Calculated properties

α-cristobalite-like CO₂ (space group P4₁2₁2, no. 92), (001)-plane biaxial strain: -1.2% / PBEsol / lowest zone-center optical phonon frequency (negative if imaginary): 168.6 cm^-1 / one-third of the trace of the high-frequency dielectric tensor: 3.318 / polarization-averaged long-wavelength refractive index: 1.821 / double refraction (n_e − n_o): 0.018 [observed: unstrained CO2 (solid, Pa-3): refractive index 1.41 (at 589 nm)]
ZnTe (space group P6422) / MACE-MPA-0 (machine-learned potential) / lowest zone-center optical phonon frequency (negative if imaginary): 45.11 cm^-1
L10 PtZn (space group P4/mmm, no. 123), under 6 GPa / CHGNet 0.3.0 (machine-learned potential) (remark: doubtful: it relaxed to a cell whose proportions differ from the given one's by over 8%) / lowest zone-center optical phonon frequency (negative if imaginary): 133.1 cm^-1
CoAl₃ (space group P4/mmm, no. 123), +2.4% biaxial (001) strain at constant perpendicular cell length / PBEsol / lowest zone-center optical phonon frequency (negative if imaginary): 82.66 cm^-1
D022 VAl₃, (001)-plane biaxial strain: +2.4% / r2SCAN / lowest zone-center optical phonon frequency (negative if imaginary): 218.8 cm^-1
θ-TaN, +2.4% [1-100] uniaxial strain / PBEsol / lowest zone-center optical phonon frequency (negative if imaginary): 507.0 cm^-1
BiGaSeTe₂ (space group R3m, no. 160) / optB88-vdW / lowest zone-center optical phonon frequency (negative if imaginary): 36.39 cm^-1
WMoS₂Te₂ (space group P-6m2, no. 187), (0001)-plane biaxial strain: -1.6% / r2SCAN+rVV10 / lowest zone-center optical phonon frequency (negative if imaginary): 28.32 cm^-1